Calculated properties

1. CaHfO3 in R-3: r²SCAN mean atomic volume 13 Å3/atom